* TiMo$_{2}$Al$_{2}$ [P4/mbm, no. 127], neutral Al vacancy (V$_\text{Al}$), cell size N$_{atoms}$ = 30: HSE06 hybrid DFT near-Fermi-level density of states (DOS, window half-width ≈ 0.4 eV) 0.290 states/eV per atom
* Ti$_{6}$FeIn$_{2}$ [P$\bar{6}$2m, no. 189], W substitutional on Ti (W$_\text{Ti}$) (13-fold site), substitution level 1/18: r2SCAN-L near-Fermi-level density of states (DOS, window half-width ≈ 0.4 eV) 1.133 states/eV per atom
* LaAu$_{6}$ [C2/c, no. 15], neutral La vacancy (V$_\text{La}$), cell size N$_{atoms}$ = 28: r2SCAN+SOC near-Fermi-level density of states (DOS, window half-width ≈ 0.4 eV) 0.349 states/eV per atom
* Ti$_{2}$WMoC$_{3}$ [P1, no. 1], Nb substitutional on Mo (Nb$_\text{Mo}$), substitution level 1/4: HISS near-Fermi-level density of states (DOS, window half-width ≈ 0.4 eV) 0.269 states/eV per atom
* Ba$_{2}$In$_{5}$Al$_{3}$ [P$\bar{4}$m2, no. 115], neutral In vacancy (V$_\text{In}$) (site 3 of 4), cell size N$_{atoms}$ = 30: DFT-LDA near-Fermi-level density of states (DOS, window half-width ≈ 0.4 eV) 0.341 states/eV per atom
* Heusler MnCo$_{2}$Ge, Zn substitutional on Ge (Zn$_\text{Ge}$), substitution level 1/8: N12 near-Fermi-level density of states (DOS, window half-width ≈ 0.4 eV) 0.440 states/eV per atom, spin polarization P close to the Fermi level 64.42 %, M$_{tot}$ per cell 38.02 μ_B, maximum site-projected spin moment 2.928 μ_B
* Co$_{6}$ZnCd$_{2}$Si$_{3}$ [Cmmm, no. 65]: r2SCAN meta-GGA near-Fermi-level density of states (DOS, window half-width ≈ 0.4 eV) 0.549 states/eV per atom, Voigt–Reuss–Hill shear modulus 94.20 GPa, aggregate Young's modulus Y (VRH) 241.2 GPa, energy of mixing ΔE$_{mix}$ (reference states: Co$_{2}$ZnSi and Co$_{2}$CdSi, both in space group P4/mmm) 16.07 meV per atom, Voigt-Reuss-Hill Poisson ratio ν$_{VRH}$ 0.281, polycrystalline longitudinal sound velocity 6.032 km s⁻¹
* LaCu$_{4}$Ga$_{6}$ [P$\bar{6}$m2, no. 187], Si substitutional on Ga (Si$_\text{Ga}$) (12-fold site), substitution level 1/18: DFT (PBEsol) near-Fermi-level density of states (DOS, window half-width ≈ 0.4 eV) 0.323 states/eV per atom
* Hf$_{5}$Si$_{3}$ [P6$_{3}$/mcm, no. 193], Fe substitutional on Hf (Fe$_\text{Hf}$) (15-fold site), substitution level 1/20: DFT (PBEsol) near-Fermi-level density of states (DOS, window half-width ≈ 0.4 eV) 0.535 states/eV per atom, spin polarization P close to the Fermi level -4.78 %, M$_{tot}$ per cell 2.823 μ_B, maximum site-projected spin moment 2.429 μ_B
* RuIr2NiAl4 [P4mm], Pt substituting for Ir (14-fold site), 1 in 8: MS-PBEl near-Fermi-level density of states (DOS, window half-width ≈ 0.4 eV) 0.275 states/eV per atom
* Fe4RhPt [F-43m]: mBEEF near-Fermi-level density of states (DOS, window half-width ≈ 0.4 eV) 0.635 states/eV per atom, spin polarization P close to the Fermi level -41.06 %, maximum site-projected spin moment 2.837 μ_B
* BaInBi$_{4}$ [F$\bar{4}$3m, no. 216]: r2SCAN meta-GGA near-Fermi-level density of states (DOS, window half-width ≈ 0.4 eV) 0.440 states/eV per atom
* ScHf$_{5}$N$_{6}$ [C2/m, no. 12]: r2SCAN+rVV10 near-Fermi-level density of states (DOS, window half-width ≈ 0.4 eV) 0.286 states/eV per atom
* Mo$_{3}$WTe$_{8}$ [Pm, no. 6]: r2SCAN+SOC near-Fermi-level density of states (DOS, window half-width ≈ 0.4 eV) 0.276 states/eV per atom
* Hf2Co6B [P4/mmm], neutral B vacancy, 36-atom cell: HISS near-Fermi-level density of states (DOS, window half-width ≈ 0.4 eV) 0.292 states/eV per atom, spin polarization P close to the Fermi level 14.85 %, M$_{tot}$ per cell 27.95 μ_B, maximum site-projected spin moment 1.788 μ_B
* Pt3Al [P4/mbm], Zr substituting for Al, 1 in 8: HSE06 hybrid DFT near-Fermi-level density of states (DOS, window half-width ≈ 0.4 eV) 0.454 states/eV per atom